Relaxed structures from a DFT study of the recoil ejection of H3O from the surface of amorphous HfO2 with 6.7 OH per nm², then modified (added HCl: 6.7 per nm²)

They can include metastable forms, forms that only their symmetry keeps from distorting, and reference structures, such as a clean host or a free molecule. Many lattices were held, and may come from another functional. Learned potentials proposed many of the starting structures, and made any amorphous part.

A slab (8 Cl, 22 H, 28 Hf and 63 O atoms), relaxed in r2SCAN with the first 49 atoms held:
121
Lattice="11.0452 0 0 -0.3012 10.8186 0 0 0 28.3" pbc="T T F"
H 3.936 6.808 2
O 4.147 7.473 2.655
H 0.503 1.544 3.021
H 2.618 3.776 3.006
O 1.034 0.885 3.479
O 1.971 3.436 3.627
H 6.892 8.544 3.691
O 1.544 9.102 3.869
O 9.528 8.735 4.066
Hf 3.057 7.979 4.209
H 4.377 10.627 4.22
O 2.018 6.307 4.3
O 4.565 9.685 4.312
O 6.901 8.257 4.61
Hf -0.088 9.996 4.559
O 10.165 4.413 4.75
Hf 2.333 1.742 4.914
O 4.261 1.958 4.916
Hf 1.026 4.792 4.981
H 6.879 6.044 4.958
O 9.872 0.572 5.287
O 6.962 5.309 5.578
O 7.571 2.533 5.751
Hf 8.725 8.243 5.782
O 1.72 0.124 5.932
Hf 5.617 9.168 6.042
O 1.548 3.061 6.13
Hf 8.717 4.309 6.109
O 3.958 7.954 6.117
Hf 5.618 2.347 6.356
O 9.403 6.454 6.389
O 10.53 9.066 6.431
O 5.564 0.263 6.567
Hf 8.797 1.012 6.78
O 7.66 9.826 6.836
O 0.983 5.385 6.872
O 5.046 4.194 6.951
O 6.887 7.56 6.973
O 9.74 2.813 7.215
Hf 6.206 5.764 7.69
O 1.466 8.172 7.661
Hf 0.733 10.249 7.7
Hf -0.152 6.857 7.828
Hf 0.517 3.438 7.92
O 7.726 4.499 7.956
O 4.279 2.079 8.061
O 6.846 1.814 8.203
Hf 3.387 7.977 8.179
O 5.192 9.052 8.168
O 9.953 0.174 8.241
O 0.979 1.474 8.346
O 4.179 6.161 8.316
O 2.779 10.205 8.549
Hf 5.225 0.34 8.646
O 10.369 5.062 8.693
Hf 4.055 3.958 8.821
O 9.384 8.088 8.764
Hf 7.337 8.718 8.753
O 2.085 3.971 9.154
O 6.738 6.888 9.432
Hf 7.426 3.202 9.597
O 5.802 4.39 9.603
O 6.668 10.459 9.584
O 0.421 9.868 9.688
Hf 10.718 1.045 9.955
O 0.437 6.924 9.975
O -0.027 3.095 10.204
O 8.808 1.751 10.254
O 2.993 8.198 10.258
O 4.385 0.237 10.542
Hf 2.266 10.148 10.59
O 3.867 2.844 10.715
O 8.307 4.772 10.66
Hf 10.327 5.071 10.696
Hf 10.072 8.591 10.666
H 4.406 5.896 10.83
O 7.943 8.674 10.837
O 3.503 5.57 10.945
O 1.561 1.129 11.042
O 6.473 1.989 11.06
Hf 1.914 3.167 11.074
Hf 7.889 0.232 11.275
Hf 7.548 6.617 11.264
O 9.577 10.5 11.292
Hf 1.983 6.8 11.355
O 9.538 6.817 11.576
O 1.093 4.988 11.654
O 0.929 8.719 11.877
Hf 4.812 1.595 11.981
H 5.701 8.363 12.197
O 5.933 7.44 12.396
O 5.881 10.621 12.493
H 0.82 9.062 12.815
O 3.063 10.543 12.832
O 7.352 5.649 13.14
O 8.408 1.19 13.195
H 9.14 1.844 13.228
Cl 9.841 3.87 13.164
H 3.677 9.89 13.224
H 8.031 4.96 13.328
Cl 2.726 2.79 13.416
H 6.054 10.431 13.43
H 2.275 10.579 13.495
H 7.652 1.637 13.646
Cl 2.433 6.962 13.774
Cl 8.225 8.672 14.119
Cl 5.82 2.45 14.162
H 3.998 5.721 14.289
H 5.094 4.539 14.435
Hf 6.471 6.989 14.429
Cl 0.712 10.155 14.48
O 4.917 5.498 14.567
H 10.622 5.015 14.805
H 1.004 5.622 14.86
Cl 4.945 8.693 15.163
O 0.176 5.553 15.372
H 0.106 8.545 15.455
H 10.851 6.79 15.634
H 9.666 8.025 15.589
O 10.58 7.839 15.903
Cl 7.554 6.072 16.311
